Computed values

| compound | space group | case | method | result |
|---|---|---|---|---|
| cubic CuZn | Pm-3m | pure shear stress on the (112) plane in the [-1-11] direction | r2SCAN | length of the most stretched Cu–Cu bond at 0% shear strain 2.919 Å; length of the most stretched Cu–Cu bond at 1.4% shear strain 2.947 Å; length of the most stretched Cu–Cu bond at 3.5% shear strain 2.989 Å; length of the most stretched Cu–Cu bond at 4.4% shear strain 3.006 Å; length of the most stretched Cu–Cu bond at 5.2% shear strain 3.023 Å; length of the most stretched Cu–Cu bond at 5.7% shear strain 3.033 Å |
| fcc Cu bicrystal with substitutional W at its Σ5 (310)[001] symmetric tilt boundary | - | W boundary coverage Γ = 1/(0.20 nm²), extension normal to the boundary at 0 K with the in-plane lattice clamped, bicrystal with 40 sites, least width 3.6 Å and 12 Å between adjacent boundaries, its length with clean boundaries defining zero strain | r2SCAN | interatomic distance of the Cu-Cu pair the load elongates most, at the ideal strength point 3.19 Å; largest pore radius at the highest stress, measured to nuclear positions 2.2 Å; maximum transverse slip between neighbouring atoms at the ideal strength point 0.1 Å |